Computed values

compound, system, functional, remark, free-surface segregation energy from an interstitial site in bulk WSi2 (negative if bound) (solute at its most stable site on either fracture surface) [eV]
interstitial boron at the (103)/[010] symmetric tilt boundary in WSi₂ (C11b structure), 1.00 nm² per solute atom, r²SCAN, not checked against measurements, -3.18